Formula, Symmetry, Theory, Shear modulus (Hill average) [GPa], Young's modulus (Hill average) [GPa], Highest zone-centre vibration of the computed cell [cm⁻¹], Energy of mixing from Si2CGe and Si2SnGe in the Fmm2 structure [meV/atom], Poisson's ratio (Hill average), Longitudinal speed of sound in a polycrystal [km/s]
Si6SnC2Ge3, No. 42, MACE-MPA-0 (machine-learned potential), 21.21, 57.60, 521.3, 12.73, 0.358, 4.918